crystal; space group; system; theory; remark; result
SnGe2F8; C2/m, no. 12; hole-type charge carriers; r2SCAN with spin–orbit coupling; -; "Seebeck coefficient S at T = 600 K and doping concentration 1e+18 cm⁻³ 781 uV/K; Seebeck coefficient S at T = 600 K and doping concentration 1e+19 cm⁻³ 583 uV/K; Seebeck coefficient S at T = 600 K and doping concentration 1e+20 cm⁻³ 385 uV/K; Seebeck coefficient S at T = 600 K and doping concentration 1e+21 cm⁻³ 186 uV/K"
ZrP2O7; Pnnm; electrons; r2SCAN with spin–orbit coupling; -; "Seebeck coefficient S at T = 600 K and doping concentration 1e+18 cm⁻³ -599 uV/K; Seebeck coefficient S at T = 600 K and doping concentration 1e+19 cm⁻³ -402 uV/K; Seebeck coefficient S at T = 600 K and doping concentration 1e+20 cm⁻³ -219 uV/K; Seebeck coefficient S at T = 600 K and doping concentration 1e+21 cm⁻³ -114 uV/K"
MgZnSi2P4; I-4, no. 82; mobile electrons; HSE06 with spin–orbit coupling; -; "Seebeck coefficient S at T = 600 K and doping concentration 1e+18 cm⁻³ -464 uV/K; Seebeck coefficient S at T = 600 K and doping concentration 1e+19 cm⁻³ -272 uV/K; Seebeck coefficient S at T = 600 K and doping concentration 1e+20 cm⁻³ -136 uV/K; Seebeck coefficient S at T = 600 K and doping concentration 1e+21 cm⁻³ -63 uV/K"
Sr4Nb2O9; P63/m; electrons; HSE06 with spin–orbit coupling; -; "Seebeck coefficient S at T = 600 K and doping concentration 1e+18 cm⁻³ -703 uV/K; Seebeck coefficient S at T = 600 K and doping concentration 1e+19 cm⁻³ -505 uV/K; Seebeck coefficient S at T = 600 K and doping concentration 1e+20 cm⁻³ -311 uV/K; Seebeck coefficient S at T = 600 K and doping concentration 1e+21 cm⁻³ -136 uV/K"
NaSn2(PO4)3; R-3; holes; HSE06 with spin–orbit coupling; The holes are so heavy that they may hop rather than move in bands, which the calculation assumes; "Seebeck coefficient S at T = 600 K and doping concentration 1e+18 cm⁻³ 806 uV/K; Seebeck coefficient S at T = 600 K and doping concentration 1e+19 cm⁻³ 608 uV/K; Seebeck coefficient S at T = 600 K and doping concentration 1e+20 cm⁻³ 409 uV/K; Seebeck coefficient S at T = 600 K and doping concentration 1e+21 cm⁻³ 213 uV/K"
In2SeS2; I41md, no. 109; hole-type charge carriers; r2SCAN with spin–orbit coupling; -; "Seebeck coefficient S at T = 600 K and doping concentration 1e+18 cm⁻³ 764 uV/K; Seebeck coefficient S at T = 600 K and doping concentration 1e+19 cm⁻³ 566 uV/K; Seebeck coefficient S at T = 600 K and doping concentration 1e+20 cm⁻³ 369 uV/K; Seebeck coefficient S at T = 600 K and doping concentration 1e+21 cm⁻³ 182 uV/K"
matlockite-type SrClF; P4/nmm; electrons; HSE06 with spin–orbit coupling; -; "Seebeck coefficient S at T = 600 K and doping concentration 1e+18 cm⁻³ -511 uV/K; Seebeck coefficient S at T = 600 K and doping concentration 1e+19 cm⁻³ -315 uV/K; Seebeck coefficient S at T = 600 K and doping concentration 1e+20 cm⁻³ -139 uV/K"
CsAlF4·2H2O; C2/c, no. 15; mobile electrons; r2SCAN with spin–orbit coupling; -; "Seebeck coefficient S at T = 600 K and doping concentration 1e+18 cm⁻³ -496 uV/K; Seebeck coefficient S at T = 600 K and doping concentration 1e+19 cm⁻³ -300 uV/K; Seebeck coefficient S at T = 600 K and doping concentration 1e+20 cm⁻³ -125 uV/K"